Calculated properties

ZnGeN2 in P-6m2, at 1 GPa by r²SCAN+rVV10 → DOS within ~0.2 eV of EF 0.356 states/eV per atom
hexagonal WSbF in P-6m2, under 1 GPa by rev-vdW-DF2 → DOS within ~0.2 eV of EF 1.033 states/eV per atom
monoclinic Pd3IrPt2Ge3 in Pm, -3% (010) biaxial strain by r²SCAN+rVV10 → DOS within ~0.2 eV of EF 0.264 states/eV per atom
hexagonal CoCu in P-6m2, -1% strain applied along the [11-20] axis by r2SCAN meta-GGA → DOS within ~0.2 eV of EF 0.576 states/eV per atom, Fermi velocity averaged over the Fermi surface 4.910 10⁵ m/s, spin polarization P close to the Fermi level -53.79 %, largest atomic spin magnetic moment 1.979 μB
CrB-type ZrNi, under 5 GPa by r2SCAN meta-GGA → DOS within ~0.2 eV of EF 0.578 states/eV per atom, Fermi velocity averaged over the Fermi surface 3.588 10⁵ m/s
Sb2RuCoO6 in P4mm, at 4 GPa by r2SCAN meta-GGA → DOS within ~0.2 eV of EF 0.314 states/eV per atom
TaMo in Cmmm, on the lattice of WMo by r2SCAN meta-GGA → DOS within ~0.2 eV of EF 0.643 states/eV per atom, Fermi velocity averaged over the Fermi surface 7.192 10⁵ m/s
rhombohedral TaAsBr in R3m, under 1 GPa by PBE+D3(BJ) (remark: doubtful: the average over energy may be far from the value at the Fermi level itself, and can even change the other way) → DOS within ~0.2 eV of EF 0.507 states/eV per atom
rhombohedral Si7C3 in R3m, -0.75% (0001) biaxial strain by GGA-PBE → DOS within ~0.2 eV of EF 0.221 states/eV per atom, mean biaxial stress (tension positive) -1.376 GPa
BaCd2Sb2 in P-3m1 by WC (remark: doubtful) → DOS within ~0.2 eV of EF 0.035 states/eV per atom
tetragonal TiCo2Ni in P4/mmm, +0.8% (100) biaxial strain by DFT-LDA → DOS within ~0.2 eV of EF 1.094 states/eV per atom, Fermi velocity averaged over the Fermi surface 2.219 10⁵ m/s, spin polarization P close to the Fermi level -30.89 %, largest atomic spin magnetic moment 0.751 μB
FeCoNi2 in Fm-3m by GGA-PBEsol → DOS within ~0.2 eV of EF 1.761 states/eV per atom, Fermi velocity averaged over the Fermi surface 1.908 10⁵ m/s, spin polarization P close to the Fermi level -81.86 %, largest atomic spin magnetic moment 2.702 μB
tetragonal LaYCuS4 in I4mm, under 10 GPa by GGA-PBEsol → DOS within ~0.2 eV of EF 0.163 states/eV per atom
tetragonal TiWRuCu in P4mm by GGA-PBE → DOS within ~0.2 eV of EF 0.482 states/eV per atom, Fermi velocity averaged over the Fermi surface 3.631 10⁵ m/s, isotropically averaged Drude plasma energy 3.537 eV, in-plane Drude plasma frequency 3.995 eV, Drude plasma frequency for light polarized along c 2.368 eV, ⟨ρλ⟩ (orientational average) 17.00 10⁻¹⁶ Ω m²
cubic perovskite PbMoO3 in Pm-3m by DFT-LDA → DOS within ~0.2 eV of EF 0.401 states/eV per atom
cubic Al2Pb in Fm-3m by DFT-LDA (remark: doubtful) → DOS within ~0.2 eV of EF 0.263 states/eV per atom
hexagonal MoN in P6_3/mmc, +2.4% strain applied along the [0001] axis by LAK (remark: doubtful: the average over energy may be far from the value at the Fermi level itself, and can even change the other way) → DOS within ~0.2 eV of EF 0.357 states/eV per atom
Ti4O5 in I4/m by PW91 → DOS within ~0.2 eV of EF 0.446 states/eV per atom
tetragonal LiReSbBi in I4/mmm by GGA-PBE → DOS within ~0.2 eV of EF 0.680 states/eV per atom, spin polarization P close to the Fermi level 7.65 %
rock salt NiO, +0.75% (001) biaxial strain by rev-vdW-DF2 (remark: not the ground state) → DOS within ~0.2 eV of EF 0.841 states/eV per atom, Fermi velocity averaged over the Fermi surface 3.382 10⁵ m/s, spin polarization P close to the Fermi level -16.04 %, largest atomic spin magnetic moment 1.124 μB, total energy per atom referenced to zero strain 0.536 meV atom⁻¹, mean biaxial stress (tension positive) 1.486 GPa; vs measured: unstrained NiO (Fm-3m): ordered moment = 2 μB (for Ni, bulk)
WMo in Cmme, +1.5% biaxial strain in the (001) plane by GGA-PBEsol → DOS within ~0.2 eV of EF 0.547 states/eV per atom, Fermi velocity averaged over the Fermi surface 7.414 10⁵ m/s, total energy per atom referenced to zero strain 9.568 meV atom⁻¹, mean biaxial stress (tension positive) 6.836 GPa
HfMoCN in P3m1, -3.6% biaxial strain in the (0001) plane, other dimensions held by GGA-PBEsol → DOS within ~0.2 eV of EF 0.624 states/eV per atom, Fermi velocity averaged over the Fermi surface 3.494 10⁵ m/s, total energy per atom referenced to zero strain 56.99 meV atom⁻¹, mean biaxial stress (tension positive) -24.48 GPa
orthorhombic CdGa2As2 in Cmmm by GGA-PBE (remark: doubtful) → DOS within ~0.2 eV of EF 0.377 states/eV per atom
1T-TiSe2 by LDA (VWN) → DOS within ~0.2 eV of EF 0.330 states/eV per atom, Fermi velocity averaged over the Fermi surface 4.248 10⁵ m/s
trigonal Mo3RuNi2Si3 in P3m1, +1% biaxial strain in (0001), no Poisson relaxation by GGA-PBE → DOS within ~0.2 eV of EF 0.300 states/eV per atom, total energy per atom referenced to zero strain 3.790 meV atom⁻¹, mean biaxial stress (tension positive) 4.196 GPa
tetragonal ZrTi2N3 in I4/mmm, -1.5% strain applied along the [100] axis by GGA-PBEsol → DOS within ~0.2 eV of EF 0.370 states/eV per atom, total energy per atom referenced to zero strain 3.171 meV atom⁻¹, stress along the uniaxial loading direction (positive for tension) -6.584 GPa
monoclinic WPtSe4 in P2/m, under 0.5 GPa by r²SCAN+rVV10 → DOS within ~0.2 eV of EF 0.515 states/eV per atom
trigonal ZrAlN2 in P-3m1 by GGA-PBE → DOS within ~0.2 eV of EF 0.248 states/eV per atom
trigonal WTiS3Se in P3m1, at the lattice parameters of WSnS3Se by r2SCAN meta-GGA → DOS within ~0.2 eV of EF 0.348 states/eV per atom
hexagonal LaNiSnH2 in P6_3/mmc, ε = +3% along [0001], all other strain components zero by DFT-LDA → DOS within ~0.2 eV of EF 0.393 states/eV per atom
Re2Se3Te, atomically thin sheet by GGA-PBE → DOS within ~0.2 eV of EF 0.287 states/eV per atom
MnNi2Ge in Fm-3m, on the lattice of MnNi2Sb by DFT-LDA → DOS within ~0.2 eV of EF 0.660 states/eV per atom, Fermi velocity averaged over the Fermi surface 4.220 10⁵ m/s, spin polarization P close to the Fermi level -20.71 %, largest atomic spin magnetic moment 3.813 μB